When Pt replacing Ag in Ru6IrAg (P4/mmm, tetragonal) (1 in 4) is calculated with BLYP (remark: doubtful: it includes the strain energy of another functional's geometry), the substitution energy is -1.96 eV.
When Ti6Ru5Ir (Immm, orthorhombic) is calculated with r²SCAN+SOC, the electronic density of states near the Fermi level (within about 0.4 eV) is 0.411 states/eV per atom.